Ag2Bi2ZrO4Se2 in I4/mmm, -1.5% biaxial strain in the (001) plane; HSE06 hybrid DFT; calculated band gap: 1.45 eV
A15 V3Si in Pm-3n, +2.25% shear strain between [110] and [001]; TM; calculated band gap: 0.00 eV [measured: unstrained V3Si (Pm-3n): band gap 0 eV (a metal, no gap)]
Zr2HfGaN4 in P2/m; HSE06 hybrid DFT; calculated band gap: 0.00 eV
Sn3In3Au4Sb2 in R3m; HSE03; calculated band gap: 0.00 eV
VAg2LiS3Se in Cm; r2SCAN0; calculated band gap: 2.43 eV
Sr2BaO3 in C2/m; optPBE-vdW; calculated band gap: 2.88 eV
KBaMo6Se6 in P-6, on the lattice of KBaMo6Te6; HSE06 hybrid DFT; calculated band gap: 0.00 eV
BiSnAg in I4mm; HSE06 hybrid DFT; calculated band gap: 0.00 eV
CrAs2 in P-6m2; vdW-DF3-opt1; calculated band gap: 0.00 eV
OF2 in Pnma, at 6 GPa; HSE06+D3(BJ); calculated band gap: 4.95 eV
Mg4SSe3 in Pmm2; TASK; calculated band gap: 4.91 eV
SeBr3 in Cm, at 2 gigapascals; r2SCAN+D3(BJ); calculated band gap: 1.56 eV